First-principles data

Calculations on the reaction GeCl4(g) → GeCl3* + Cl* (dissociative adsorption) at two neighbouring top atoms (bare Si and bare Si) on Si(111) surface with all other surface sites capped by H (1.15 nm² cell) with rev-vdW-DF2//r²SCAN+rVV10 (remark: not checked against measurements) yield an adsorption energy prior to reaction, negative for binding of -0.43 eV and an E_rxn (product vs. separated reactants) of -3.33 eV.
Calculations on the reaction O-Zr(C5H5)(NMe2)2* + O3 → O-Zr(C5H5)(NMe2)(NMeCH2-OOOH)* (oxidant's insertion; following O-H* + ZrCp(NMe2)3 → O-Zr(C5H5)(NMe2)2* + HNMe2; the grafted Zr is bonded to one O of the surface) on alpha-cristobalite SiO2 (101) surface, single silanol coverage 4.9 /nm² (1.63 nm² cell) with r²SCAN+rVV10 (remark: not checked against measurements; an electron probably moves on adsorption; the surface has already gained unpaired spins) yield an adsorption energy prior to reaction, negative for binding of -1.12 eV.
Calculations on the reaction Si2H6(g) → Si2H5* + H* (dissociative adsorption) at the two atoms of one dimer (bare Si and bare Si) on otherwise bare Ge(001)-2×1 surface with a full top layer of Si atoms (2.56 nm² cell) with rev-vdW-DF2//r²SCAN+rVV10 (remark: not checked against measurements) yield an adsorption energy prior to reaction, negative for binding of -0.54 eV and an E_rxn (product vs. separated reactants) of -2.18 eV.